DFT-HSE06 predicts that monoclinic CNa₂O₇SiV (P2₁/m) has a computed min. direct gap of 3.03 eV. DFT-HSE06 predicts that NaPuWO4(SeO4) (I-4) has a computed min. direct gap of 2.93 eV.